Relaxed structures from a DFT study of iPrOH adsorbed on Si(100)-(2×1), with one F on each dimer atom

They can include metastable forms and reference structures, such as a clean host or a free molecule. Learned potentials proposed many of the starting structures, and made any amorphous part.

A slab (C3F8H24OSi56), relaxed in r2SCAN+rVV10 with the first 32 atoms held:
92
Lattice="10.8715 0 0 0 10.8715 0 0 0 31" pbc="T T F"
H 0.805 0.805 5.004
H 6.24 0.804 5
H 1.912 1.912 5.004
H 7.35 1.914 5
H 3.523 3.523 5.004
H 8.957 3.522 5
H 4.63 4.63 5.004
H 10.068 4.632 5
H 0.804 6.24 5
H 6.241 6.241 5.004
H 7.348 7.348 5.004
H 1.914 7.35 5
H 3.522 8.957 5
H 8.959 8.959 5.004
H 4.632 10.068 5
H 10.066 10.066 5.004
Si 0 0 5.927
Si 5.436 0 5.927
Si 2.718 2.718 5.927
Si 8.154 2.718 5.927
Si 0 5.436 5.927
Si 5.436 5.436 5.927
Si 2.718 8.154 5.927
Si 8.154 8.154 5.927
Si 4.077 1.359 7.286
Si 9.513 1.359 7.286
Si 1.359 4.077 7.286
Si 6.795 4.077 7.286
Si 4.077 6.795 7.286
Si 9.513 6.795 7.286
Si 1.359 9.513 7.286
Si 6.795 9.513 7.286
Si 8.133 0.025 8.641
Si 5.456 2.702 8.643
Si 10.847 2.738 8.642
Si 8.17 5.417 8.644
Si 2.702 5.456 8.642
Si 0.024 8.134 8.642
Si 5.417 8.17 8.646
Si 2.739 10.847 8.642
Si 1.355 1.356 9.921
Si 4.081 4.082 9.934
Si 6.789 6.787 9.94
Si 9.516 9.517 9.921
Si 6.795 1.364 10.069
Si 9.505 4.077 10.071
Si 1.367 6.796 10.067
Si 4.078 9.508 10.072
Si 2.715 2.714 11.238
Si 8.156 8.161 11.243
Si 0.001 0 11.256
Si 5.432 5.432 11.287
Si 0.007 5.433 11.447
Si 5.434 0.006 11.453
Si 8.142 2.725 11.474
Si 2.727 8.144 11.474
Si 9.568 1.306 12.725
Si 4.026 1.435 12.709
Si 1.423 4.018 12.707
Si 9.477 6.866 12.701
Si 6.852 9.461 12.71
Si 1.312 9.573 12.726
Si 6.729 4.13 12.773
Si 4.134 6.732 12.769
Si 2.227 0.514 13.914
Si 0.509 2.219 13.914
Si 7.674 5.971 13.897
Si 5.949 7.671 13.945
Si 10.373 8.666 13.922
Si 8.654 10.37 13.92
Si 4.921 3.207 13.991
Si 3.204 4.92 13.957
F 2.613 0.133 15.425
F 0.129 2.613 15.424
F 5.283 2.559 15.413
F 2.631 5.332 15.398
F 8.111 5.598 15.416
F 5.617 8.169 15.431
F 10.747 8.267 15.431
F 8.266 10.752 15.429
O 5.402 5.255 16.021
H 6.357 5.304 16.149
H 3.965 4.406 17.186
H 3.703 6.877 17.242
C 4.835 5.046 17.345
H 6.14 3.378 17.77
C 4.394 6.377 17.919
H 5.256 7.029 18.074
C 5.842 4.327 18.218
H 6.733 4.946 18.364
H 3.895 6.229 18.879
H 5.418 4.125 19.202
